Calculated properties

| compound | symmetry | method | remark | energy of mixing from Sn6Se5 and Sn6Te5 in the C2/m structure [meV/atom] |
|---|---|---|---|---|
| Sn6Te2Se3 | C2 | AM05 | doubtful: it includes the strain energy of another functional's geometry | 2.576 |